Simulation summary

[PET-OMat-S+D3(BJ) (machine-learned potential)] BiIn3S6 (space group P21/m), (010) surface, 5.8 Å film: surface energy = 0.8 J/m2
[HSE06] AuAsO4 (space group I-4, no. 82), (100) slab, 15.1 Å film: mean distance to the nearest neighbour = 1.744 Å, distance between the film's outermost nuclei = 13.93 Å, shortest distance between two atoms = 1.687 Å
[HSE06] Cu2Cr3SbSe8 (space group R-3m, no. 166), neutral interstitial hydrogen atom (H(i)), 28-atom cell: net spin moment of the cell = 16.99 μB, largest spin moment on one atom = 3.021 μB
[r2SCAN] Ti-Ta-Nb-Ru compound TiTaNbRu3 (space group P4mm, no. 99), neutral tantalum on the ruthenium site (TaRu) (next to 4 Nb, 5 Ru and 4 Ta), 24-atom cell, from the pure elements: formation energy = 0.5 eV
[SCAN+rVV10] Mg2Ir3Zn3 (space group Amm2), (010) surface, 5.9 Å film: work function = 4.9 eV
[LC-ωPBE] Zn4STe3 (space group Cm, no. 8): reflectance at 589 nm = 13.59 %, refractive index at 589 nm = 2.168, extinction coefficient at 589 nm = 0.000, refractive index at 193 nm = 2.729, extinction coefficient at 193 nm = 0.083
[PBEsol] V12CuGe3 (space group Pmmm), neutral V vacancy (site 1 of 5), 32-atom cell: density of states within about 0.4 eV of the Fermi level = 1.162 states/eV per atom
[r²SCAN+SOC] Nb-Au-Al compound NbAuAl (space group P-6m2, no. 187), germanium atom occupying an aluminum lattice site (GeAl), 1 in 12: density of states within about 0.4 eV of the Fermi level = 0.596 states/eV per atom